SiC (F-43m), interstitial N at the C core of the Lomer edge dislocation, Burgers vector 1/2⟨110⟩, line along ⟨110⟩, glide plane (001), core structure: 5/7 ring, one defect per 12.3 Å of line by HSE06 on r2SCAN geometries (remark: not checked against measurements; the crystal between the cell's cores is strongly sheared) → most stable charge state (at the core, Fermi level at mid-gap) 1 e, most stable charge state (in the bulk, Fermi level at mid-gap) 1 e, transition level above the bulk valence band (+1/0, at the core) 1.54 eV, transition level above the bulk valence band (0/-1, at the core) 1.90 eV, transition level above the bulk valence band (+3/+1, in the bulk) 0.87 eV, transition level above the bulk valence band (+1/0, in the bulk) 1.12 eV
cubic GaAs (F-43m, cubic), interstitial H atom at the As-type core of a perfect 60-degree dislocation, Burgers vector 1/2⟨110⟩, line along ⟨110⟩, glide plane (111), core structure: glide set, with a 5/7 ring and a single period, one defect per 16.0 Å of line by HSE06 on r2SCAN geometries (remark: not checked against measurements) → most stable charge state (at the core, Fermi level at mid-gap) 1 e, most stable charge state (in the bulk, Fermi level at mid-gap) 1 e, transition level above the bulk valence band (+1/-1, in the bulk) 0.92 eV
cubic Si (Fd-3m, cubic), S substituting for Si at an undissociated 60° dislocation, Burgers vector 1/2⟨110⟩, line along ⟨110⟩, glide plane (111), core structure: glide set, with a 5/7 ring and its core atoms paired along the line, one defect per 15.4 Å of line by HSE06 on r2SCAN geometries (remark: not checked against measurements) → most stable charge state (at the core, Fermi level at mid-gap) 0.00 e, most stable charge state (in the bulk, Fermi level at mid-gap) 1 e, transition level above the bulk valence band (+2/+1, in the bulk) 0.55 eV, transition level above the bulk valence band (+1/0, in the bulk) 0.92 eV